DFT results

| crystal | system | functional | remark | segregation energy at the preferred site with respect to the substitutional position in bulk Rh (negative = exothermic) [eV] |
|---|---|---|---|---|
| Ge impurity at the Σ9 (114)[1-10] symmetric tilt grain boundary in face-centered cubic Rh | 1 solute atom per 1.23 nm² | RPBE | the same calculation in r2SCAN missed its lab check | -0.33 |